First-principles data

TiW3 (space group P2/m), -0.75% uniaxial strain parallel to [001] by GGA-PBE → volume 15.9 Å³ per atom